Computed values

crystal & system & functional & remark & result \\
\hline
thermal ALD of Mo on Mo(110) from Mo(CH2CHCHCH2)3, then HI, then H2 & doses: 10 Pa for 2 s then 100 Pa for 10 s then 100 Pa for 10 s, with 5 s purges & a mean-field microkinetic model on RPBE//rev-vdW-DF2 (worse than guessing on published processes) & this model missed its lab check; the precursor already loosens a ligand as it lands; the model has no sink for the precursor's carbon, so any that stays limits growth; no growth of Mo, with solid Mo2C favoured; that may be false, as this functional puts deposition too far uphill & net Mo growth per cycle at 100 °C 0.00 atoms/nm² \\
thermal ALD of MoSi$_{2}$ on Si-terminated tetragonal MoSi$_{2}$(112) using MoCl$_{4}$ and then SiH$_{3}$N(CH$_{3}$)$_{2}$ & doses: 10 Pa for 2 s then 100 Pa for 10 s, with 5 s purges & a mean-field microkinetic model on optB88-vdW//rev-vdW-DF2 (worse than guessing on published processes) & this model missed its lab check; some by-products' volatility is assumed; saturation is unsure, as dense layers rebuild the surface; no growth of MoSi2; that may be false, as this functional puts deposition too far uphill & net Mo growth per cycle at 100 °C 0.00 atoms/nm²; net Si growth per cycle at 100 °C 0.00 atoms/nm² \\